First-principles data

1. Heusler SnTiRh2: r²SCAN highest magnetic moment on any atom 0.35 Bohr magnetons, saturation magnetisation μ_0M_s 0.18 T, Fermi-level spin polarization magnitude 2 %, min(E_non-FM) − E_FM 3 meV per magnetic atom